| Crystal | Space group | Case | Method | ESS − EV (filled surface states) [eV] | Isotropic surface stress f (tensile positive) [N/m] |
|---|---|---|---|---|---|
| La2Ti2SiO9 | C2/m | (11-2)-oriented surface, outermost layer O, subsurface O and 2 O | r2SCAN meta-GGA | 0.35 | 1.7 |
| lithium nitrate (LiNO3) | R-3c | (0001)-oriented surface, outermost layer half a plane of Li, subsurface NO3 | r2SCAN meta-GGA | 0.42 | -0.9 |